Calculated properties

Within HSE06@PBE, the (110) surface of Li2SiO3 (Cmc21, No. 36) (9.3 Å slab) is found to have an ionization potential (IP) of 7.00 eV. The (110) surface of chalcopyrite AgGaS2 (I-42d, No. 122) (10.0 Å slab) was studied in PBEsol, where its ionization potential (IP) equals 5.96 eV. Pb2BiSb3O6S6 (P1) was studied in PBEsol, where its computed bandgap equals 0.45 eV. Al substituting for Sn in SnSe (I4/mmm) (under +0.75% of biaxial strain in the (001) plane, 6.25% Al) was studied in rev-vdW-DF2, where its a equals 4.293 Å, its cell length c equals 5.995 Å, its average distance from the dopant site to its 6 nearest neighbors equals 2.860 Å and its change in average atomic volume equals -0.404 %. Within LDA, the (11-20) surface of InAlAs2 (P3m1) (4.1 Å film) is found to have an electron affinity χ of 3.76 eV. The (11-20) surface of ordered AlP0.2As0.8 (R3m, No. 160) (8.0 Å slab) was studied in PET-OMat-S (machine-learned potential), where its surface energy σ equals 0.72 J m⁻². Within PBE, a neutral aluminum vacancy defect in Cu2AlGaS4 (P-3m1, No. 164) (32 atoms per supercell) is found to have an average outward movement of the atoms coordinating the defect site of 0.083 Å and a greatest distance moved by any host atom of 0.409 Å. Within LDA, the (100) surface of CaN2 (I4/mmm, No. 139) (7.1 Å slab) is found to have a D(E) averaged from about 0.2 eV below to about 0.2 eV above EF of 0.482 states/eV per atom. The (110) surface of chalcopyrite CuGaTe2 (4.2 Å slab) was studied in PBEsol, where its ionization potential (IP) equals 5.03 eV. The (11-20) surface of wurtzite MgO (P63mc, No. 186) (5.0 Å slab) was studied in MACE-MPA-0+D3(BJ) (machine-learned potential), where its surface energy σ equals 1.71 J m⁻². Experimentally, MgO (Fm-3m) has a mean surface energy of 1 J/m² (298 K). Within r2SCAN+D4, 2H Cu3Al martensite (remark: doubtful: it includes the strain energy of another functional's geometry) is found to have a formation energy of -0.20 eV per atom. When Cu3Al (phase not stated) is measured, the formation enthalpy is -16.8 kcal/mol (298 K). Within PBEsol, the (100) surface of Ge2Si3 (C2/m) (9.8 Å film, hydrogen-capped) is found to have an ionization potential (IP) of 4.50 eV. Within r2SCAN, the (010) surface of NiSb2 (Pnnm, No. 58) (15.9 Å slab) (remark: doubtful: it includes the strain energy of another functional's geometry) is found to have a surface energy σ of 0.84 J m⁻². A neutral silicon vacancy defect in WSiC2 (P63mc, No. 186) (32 atoms per supercell) was studied in PBE, where its D(E) averaged from about 0.4 eV below to about 0.4 eV above EF equals 0.343 states/eV per atom. The (001) surface of PaC2 (I4/mmm) (15.2 Å film) was studied in PBEsol, where its D(E) averaged from about 0.2 eV below to about 0.2 eV above EF equals 0.945 states/eV per atom. The (001) surface of rock-salt LaAs (Fm-3m) (6.2 Å film) was studied in PBE, where its D(E) averaged from about 0.2 eV below to about 0.2 eV above EF equals 0.062 states/eV per atom.